Computed values

Zr2Ti2TeSe4S3 in Pm was studied in MACE-MPA-0 (machine-learned potential) (remark: doubtful: it includes the strain energy of another functional's geometry), where its ΔH_mix relative to ZrTiSe2S2 (P2/m) and ZrTiTe2Se2 (P2/m) equals 2.425 meV per atom.